Simulation summary

Compound  System  Functional  Remark  Em into a neighbouring V_Ti [eV]
Li on Ti's site in amorphous Ti42Si8N50  mean over sites  r²SCAN  not checked against measurements; a learned potential made the glass; sites were chosen for an easy hop of the host's atom  0.19
Sb on Ti's site in amorphous Ti35Al15N50  mean over sites  PBEsol on r2SCAN geometries  not checked against measurements; a learned potential made the glass; some hops don't start from their lowest state; only 2 sites gave a value; sites were chosen for an easy hop of the host's atom  0.15
B substituting for Ti in amorphous Ti42Si8N50  arithmetic mean over sites  RPBE on r2SCAN geometries  not checked against measurements; a learned potential made the glass; some hops don't start from their lowest state; sites were chosen for an easy hop of the host's atom  0.40
Sb on Ti's site in amorphous TiB2  mean over sites  r²SCAN  not checked against measurements; a learned potential made the glass; other atoms move most in some hops; some hops end in hardly any well; sites were chosen for an easy hop of the host's atom  0.97